First-principles data

Within PBEsol on HSE06 geometries, a F_i-Au_Si pair in silicon (charge +1, spin 1/2, about Cs symmetry, nucleus: Si with 4 Si at 2.34 to 2.36 Å, 5.79 Å from the atom with the most spin) is found to have an atomic spin population (Voronoi partitioning) of 0.018 electrons.